Calculations on TiSnSiO6 (P1) with TPSS yield an effective mass of electrons of 1.21 m₀.
Calculations on the (11-20) surface of K5Cl3Br2 (R-3m) (9.0 Å film) with AM05 yield an ionization potential (IP) of 5.35 eV.
Calculations on β-Sn (I4$_{1}$/amd) with WC yield a DOS near E$_{F}$ (about ±0.4 eV) of 0.508 states/eV per atom.
Calculations on a 2D form of Mo$_{2}$SSe$_{3}$ (C2/m) (2-layer slab) with rVV10 yield a calculated lowest direct band-gap energy E$_{dir}$ of 1.373 eV.
Calculations on the point defect $\mathrm{Cd_{Sn}}$ in Ni$_{4}$AuCuSn$_{2}$ (R$\bar{3}$m) (1-in-8 replacement) with BLYP (remark: doubtful: it includes the strain energy of another functional's geometry) yield a ΔE$_{sub}$ of 0.18 eV.
Calculations on Nb (Im-3m) with LDA yield a DOS near E$_{F}$ (about ±0.2 eV) of 1.535 states/eV per atom and an average Fermi velocity of 5.549 10⁵ m/s.
Calculations on MgSiN$_{2}$ (11$\bar{2}$0) (R3m) (9.3-Å-thick slab) with GGA-PBE yield an electron affinity of 3.20 eV.
With optB88-vdW, we obtain for HfNF (Pmn21) (remark: doubtful; without LO-TO splitting) a highest optical phonon frequency at Γ of 861 1/cm.
With r²SCAN, we obtain for the point defect $\mathrm{Mn_{Cr}}$ in MnP-type CrP (Pnma) (1-in-16 replacement) (remark: doubtful: it includes the strain energy of another functional's geometry) a ΔE$_{sub}$ of 0.11 eV.
With LDA, we obtain for In$_{2}$O$_{3}$ (100) (C2/m) (6.4-Å-thick slab) an ionization potential (IP) of 6.75 eV. Measurements on In2O3 (Ia-3) find an ionisation energy of 8.15 eV.
With GGA-PBEsol, we obtain for ZrRuO$_{4}$ (Cmmm) a maximum spin magnetic moment on a single atom of 1.135 Bohr magnetons.
With GGA-PBEsol, we obtain for GaAl$_{2}$P$_{3}$ (P3m1) a cell parameter a of 3.862 angstrom, a cell parameter along the c axis of 9.456 angstrom, a calculated density of 2.945 g/cc, a mean NN distance of 2.363 angstrom and a shortest interatomic distance of 2.360 angstrom.
With LDA, we obtain for the point defect $\mathrm{Sb_{Se}}$ (site 2 of 2) in Ge$_{4}$SSe$_{2}$Te (Pm) (12.5% Sb doping) a calculated HOMO-LUMO gap of 0.000 eV.
With PET-OMat-S (machine-learned potential), we obtain for a neutral Sb-on-Te antisite (site 4 of 6) in a sheet of BiSb3Te6 (20-atom cell, from the pure elements) an E$_{form}$ of 1.00 eV.
With GGA-PBE, we obtain for half-Heusler LuPtBi (110) (9.4-Å-thick slab) (remark: doubtful) a DOS near E$_{F}$ (about ±0.2 eV) of 0.172 states/eV per atom.
Calculations on In$_{2}$Ga$_{2}$SbP$_{3}$ (Cmm2) with GGA-PBE yield a ΔH$_{f}$ of -0.21 eV atom⁻¹.
Calculations on the point defect $\mathrm{Li_{Hg}}^{0}$ (14-fold site) in Li$_{4}$MgHg$_{2}$Ge (R3m) (32-atom simulation cell, with respect to the elemental phases) with GGA-PBEsol yield an E$_{form}$ of 0.39 eV.
With HSEsol, we obtain for a 2D form of In$_{2}$SeS (remark: doubtful) an electron affinity of 4.52 eV.
Calculations on the point defect $\mathrm{Cr_{Mo}}$ in TiMoS$_{4}$ (P$\bar{6}$m2) (1-in-4 replacement) with rev-vdW-DF2 (remark: doubtful) yield a DOS near E$_{F}$ (about ±0.4 eV) of 0.233 states/eV per atom.
With GGA-PBE, we obtain for Ga$_{2}$AlAsSb$_{2}$ (11$\bar{2}$0) (P3m1) (4.2-Å-thick slab) an electron affinity of 3.44 eV.
With vdW-DF, we obtain for AlBN$_{2}$ (11$\bar{2}$0) (P3m1) (4.3-Å-thick slab) (remark: doubtful: it includes the strain energy of another functional's geometry) a surface formation energy of 1.65 J/m2.
With GGA-PBE, we obtain for Mn$_{2}$P$_{2}$As$_{3}$Br$_{3}$ (P31m) a magnetic moment of 0.86 μ_B/atom.
With HSE06@PBE, we obtain for a 2D form of Hf$_{2}$ZrSe$_{6}$ (C2/m) (2-layer slab) a calculated lowest direct band-gap energy E$_{dir}$ of 1.356 eV.
With HSE06@PBE, we obtain for baddeleyite-type HfO$_{2}$ (010) (5.2-Å-thick slab) an ionization potential (IP) of 5.09 eV.